Computed values

GGA-PBEsol run on Sc3Zr2Co2 (C2/m), at 4 GPa finished: density of states within about 0.2 eV of the Fermi level = 1.077 states/eV per atom
optB88-vdW+SOC run on GeIr₂Mn (#225) finished: density of states within about 0.2 eV of the Fermi level = 0.679 states/eV per atom, largest spin moment on one atom = 3.568 μB, largest orbital moment on one atom, in size = 0.063 μB